Computed values

| Compound | Space group | System | measured | Method | Formation energy per atom [eV atom⁻¹] |
|---|---|---|---|---|---|
| aluminum(III) oxide (Al2O3) | No. 83 | - | Al2O3 (rhombohedral, R-3c): formation enthalpy -1675.7 kJ/mol (298 K) | r2SCAN meta-GGA | -3.2 |
| SrHfSnS5 (strontium hafnium tin sulfide) | No. 11 | - | - | r2SCAN meta-GGA | -1.5 |
| HfO2 | Pa-3 | - | HfO2 (phase not stated): formation enthalpy -271.5 kcal/mol (298 K) | r2SCAN meta-GGA | -3.7 |
| intermetallic FeCoGa2 | No. 123 | - | - | r2SCAN meta-GGA | -0.1 |
| dimolybdenum nitride (Mo2N) | No. 194 | NSP calculation | Mo2N (phase not stated): formation enthalpy -19.5 kcal/mol, or -0.282 eV/atom (298.15 K, combustion calorimetry) | r2SCAN meta-GGA | -0.3 |
| ZrSn2O6 (zirconium tin oxide) | No. 60 | - | - | r2SCAN+rVV10 | -2.5 |
| Ag2TaNbTe5 (silver tantalum niobium telluride) | No. 36 | - | - | r2SCAN+rVV10 | -0.2 |
| Co5Al | Cmmm | - | - | r2SCAN meta-GGA | -0.2 |
| Ba2Y2CuPtO8 | Pnma | - | - | r2SCAN+U | -2.6 |
| ScTa6Ge (scandium tantalum germanide) | No. 47 | - | - | r2SCAN meta-GGA | -0.1 |
| SrAu4S3 (strontium gold sulfide) | No. 2 | - | - | r2SCAN meta-GGA | -0.7 |
| Cu3Si3B2 | No. 2 | - | - | r2SCAN meta-GGA | 0.1 |
| intermetallic AlSn2Bi | No. 156 | - | - | r2SCAN+rVV10 | 0.0 |
| LaMg2MnGaP4 | No. 8 | - | - | r2SCAN+rVV10 | -0.8 |
| Zr9C8Sb2 | No. 187 | - | - | r2SCAN meta-GGA | -0.9 |
| YMgRh2IrZn | No. 8 | - | - | r2SCAN meta-GGA | -0.6 |